According to r2SCAN+rVV10, single Pt adatom on suspended monolayer 1H (trigonal prismatic) MoS2 with one Mo site occupied by Re (remark: not checked against measurements; the top is a crossing of two electronic states) has a penetration barrier through the sheet from the landing site of 3.63 eV.
According to RPBE on r2SCAN+rVV10 geometries, one Mn atom on free-standing monolayer 1H-MoTe2 with one Te vacancy in the upper face (remark: not checked against measurements; the path didn't fully converge; assumes that the spin changes freely; leaving the opening costs more) has a penetration barrier from above, relative to the landing site of 1.67 eV and a bottom-to-top penetration barrier (Eb) from the as-landed adsorbed state of 1.67 eV.
According to HSE06+rVV10 on r2SCAN+rVV10 geometries, single Ag atom on freestanding monolayer 1H-WSe2 with one W and three adjacent Se atoms removed from the upper face (remark: not checked against measurements; leaving the opening costs more) has a penetration barrier from above, relative to the landing site of 0.30 eV and a bottom-to-top penetration barrier (Eb) from the as-landed adsorbed state of 0.17 eV.
According to r2SCAN+rVV10, isolated Y atom on substrate-free 1T-TiS2 single layer with a cross-layer S vacancy pair on nearest-neighbour top and bottom sites (remark: not checked against measurements; the empty opening is metastable; assumes that the spin changes freely) has a penetration barrier through the sheet from the landing site of 1.00 eV and an activation energy for penetration of the sheet from its lowest-energy site of 1.04 eV.
At the rev-vdW-DF2 on r2SCAN+rVV10 geometries level, one Ni atom on free-standing pristine monolayer 1T-ZrS2 (remark: not checked against measurements) shows a penetration barrier through the sheet from the landing site of 2.30 eV.
According to r2SCAN+rVV10, single lithium atom on free-standing graphene with a divacancy whose 4 rim atoms alternate N, O, N, ... (remark: not checked against measurements; the atom falls into the opening, which then holds it; leaving the opening costs more) has a penetration barrier through the sheet from the landing site of 0.00 eV.
At the r2SCAN+rVV10 level, isolated In atom on defective free-standing ML 1H-MoSe2 (one V_Se, upper Se sublayer) (remark: not checked against measurements) shows a penetration barrier from above, relative to the landing site of 5.40 eV and a bottom-to-top penetration barrier (Eb) from the as-landed adsorbed state of 4.73 eV.
According to HSE06+rVV10 on r2SCAN+rVV10 geometries, one copper atom on free-standing graphene with a double vacancy whose 4 edge atoms are replaced by oxygen (remark: not checked against measurements) has a penetration barrier through the sheet from the landing site of 0.51 eV.
At the r2SCAN+rVV10 level, one antimony atom on free-standing graphene with a double vacancy whose 4 edge atoms are replaced by nitrogen (remark: not checked against measurements) shows a penetration barrier through the sheet from the landing site of 3.48 eV.
At the r2SCAN+rVV10 level, one Ga atom on free-standing graphene with a four-atom hole (one C and its three neighbours) whose 6 rim atoms each carry one H (remark: not checked against measurements) shows a penetration barrier through the sheet from the landing site of 1.56 eV.
According to HSE06+rVV10 on r2SCAN+rVV10 geometries, one Fe atom on an ideal, vacancy-free InSe ML membrane (freestanding) (remark: not checked against measurements; may not be converged; a trap on the path costs more to leave; assumes that the spin changes freely) has a penetration barrier through the sheet from the landing site of 0.45 eV.
At the r2SCAN+rVV10 level, Pt adatom on free-standing 1L 1H-WSe2 with one V_W point defect (remark: not checked against measurements; leaving the opening costs more) shows a penetration barrier from above, relative to the landing site of 0.13 eV and a bottom-to-top penetration barrier (Eb) from the as-landed adsorbed state of 0.13 eV.